Calculated properties

At the r2SCAN meta-GGA level, Li2AsPSe4 in Cm shows a mixing enthalpy with respect to C2/m LiAsSe2 and C2/m LiPSe2 of 3.039 meV per atom.
At the DFT (PBEsol) level, a neutral Al-on-Y antisite in YAlO3 in Imma (40-atom cell) shows an average outward displacement of the defect's nearest neighbors of -0.275 Å and a greatest distance moved by any host atom of 0.521 Å.
At the DFT-LDA level, Y2AlSi2 in Immm, no. 71 shows an average DOS within approximately ±0.4 eV of the Fermi level of 0.439 states/eV per atom.
According to MACE-MPA-0 (machine-learned potential), MnFeGaBi in Pmn21 has a mean atomic volume of 17.4 Å³/atom.